* BaSrTiRuO₆ (space group P4mm, #99), (110)-plane biaxial strain: -2.25%, cell clamped out of plane: PBE mean distance to the nearest neighbour 2.103 Å, shortest distance from O to its first shell of neighbours 1.890 Å, longest distance from O to its first shell of neighbours 2.021 Å
* HFeSe₂ (space group Pnnm, #58): PBE lattice constant a 5.280 Å, lattice constant b 5.907 Å, lattice constant c 3.670 Å, density 6.234 g/cm³, mean distance to the nearest neighbour 1.887 Å, shortest distance from Fe to its first shell of neighbours 2.406 Å